Computed values

compound & symmetry & case & method & remark & result & expt. \\
\hline
hexagonal ZrRhGa & P-62m & - & MN15-L & doubtful: the cell's symmetry or starting geometry may have kept it from a lower structure & electronic density of states near the Fermi level (within about 0.4 eV) 0.574 states/eV per atom & - \\
trigonal MoN & P3m1 & - & SOGGA11 & - & electronic density of states near the Fermi level (within about 0.4 eV) 0.562 states/eV per atom & - \\
tetragonal SrRhZn (100) & P4/nmm & thickness t = 4.5 Å & r2SCAN meta-GGA & - & work function Φ 2.92 eV & - \\
In6N2PAs3 & P1 & - & HSE06 hybrid DFT & - & calculated HOMO-LUMO energy gap ΔE$_{HL}$ 0.063 eV & - \\
tetragonal HfNbAu (100) & P4/nmm & thickness t = 8.5 Å & PBEsol+DMFT & - & maximum dynamically screened moment of a d shell in the paramagnetic state 0.194 Bohr magnetons; max. instantaneous d moment 1.823 Bohr magnetons; effective mass enhancement 1.061 & - \\
orthorhombic TiTa$_2$Ge$_6$ & C222 & - & DFT (PBEsol) & - & volume 15.7 Å³ per atom & - \\
orthorhombic IrCo$_6$Pt & Pmmm & V$_{Co}^{×}$ defect (site 3 of 3), simulation box of 32 atoms & DFT (PBEsol) & - & average outward displacement of the defect's nearest neighbors -0.030 Å; maximum atomic displacement in the host lattice 0.075 Å & - \\
trigonal SrIrCoO$_6$ (11-20) & P312 & thickness t = 5.1 Å & DFT-LDA & - & conduction band minimum below the vacuum level 5.72 eV & - \\
IrNiCu4 & P4/mmm & (101) surface, 10.1 Å film & HSE03 & - & work function Φ 4.59 eV & - \\
Se18S8I & P1 & close pair & HSE06+D3(BJ) & doubtful: it includes the strain energy of another functional's geometry & pair binding energy (negative = bound) -1.158 eV & - \\
SrTiF6 & R-3m & (11-20) surface, 7.2 Å film & HISS & - & calculated electronic band gap 8.12 eV & - \\
monoclinic Ga$_4$N$_3$As & Pm & Sb$_{As}$ defect, substitution level 1/4 & r2SCAN meta-GGA & - & a-axis lattice constant 5.579 Å; lattice parameter b 3.372 Å; cell length c 5.982 Å; average distance from the dopant site to its 4 nearest neighbors 2.459 Å; volume change per atom 2.072 % & - \\
rhombohedral YCd$_2$BiO$_6$ & R3 & W$_{Bi}$ defect, substitution level 1/4 & r2SCAN meta-GGA & - & ΔE$_{sub}$ -4.75 eV & - \\
orthorhombic CdMg$_3$S$_3$Se & Amm2 & - & optB88-vdW & - & hole effective mass m$_h$* harmonically averaged over directions 0.505 m_e & - \\
hexagonal FrCoF$_3$ & P6$_3$/mmc & V$_{Co}^{×}$ defect, simulation box of 30 atoms & DFT (PBEsol) & - & electronic density of states near the Fermi level (within about 0.4 eV) 0.564 states/eV per atom; electron spin polarization in an energy window around E$_F$ -99.91 %; total magnetization of the cell 17 Bohr magnetons; highest spin moment of any atom 2.854 Bohr magnetons & - \\
trigonal Hf$_3$ZrC$_2$Sn$_2$ (11-20) & P3m1 & thickness t = 8.3 Å & HISS & - & calculated electronic band gap 0.00 eV & - \\
Pt7AlGe2 & I4/mmm & (100) surface, 6.0 Å film & MACE-MPA-0 (machine-learned potential) & - & surface energy γ 1.63 J m⁻² & - \\
tetragonal Y$_2$AgZn$_3$Ga$_4$ & P-4m2 & Cd$_{Zn}$ defect (4-fold site), substitution level 1/12 & r2SCAN+D3(BJ) & - & electronic density of states near the Fermi level (within about 0.4 eV) 0.318 states/eV per atom & - \\
tetragonal Zn$_2$SiO$_4$ (100) & I-42m & thickness t = 9.4 Å & r2SCAN meta-GGA & - & calculated electronic band gap 2.98 eV & bulk Zn2SiO4 (willemite, R-3): band gap = 5.4 eV \\
In8Se7S & R3m & - & MACE-MPA-0+D3(BJ) (machine-learned potential) & - & bulk modulus B 30 GPa & - \\
rhombohedral Sr$_2$In$_3$GaO$_8$ & R-3m & - & DFT-LDA & doubtful: it includes the strain energy of another functional's geometry & excess enthalpy over a mechanical mixture of Fd-3m SrIn$_2$O$_4$ and Fd-3m SrGa$_2$O$_4$ 4.150 meV atom⁻¹ & - \\
NbRhNi & Amm2 & (010) surface, 5.4 Å film & mBEEF & doubtful: the cell's symmetry or starting geometry may have kept it from a lower structure & work function Φ 4.40 eV & - \\
orthorhombic Cu$_2$GeS$_3$ & Cmc2$_1$ & - & DFT (PBEsol) & doubtful & hole effective mass m$_h$* harmonically averaged over directions 0.458 m_e & - \\
stannite Cu$_2$HgSnSe$_4$ & I-42m & Cd$_{Cu}$ defect, substitution level 1/8 & HSE06 hybrid DFT & - & calculated HOMO-LUMO energy gap ΔE$_{HL}$ 0.000 eV & - \\